Computed values

A neutral Sc vacancy in ThSc3As4 (space group Pm-3m) (32-atom cell, from the pure elements) was studied in r²SCAN, where its formation energy equals 3.94 eV.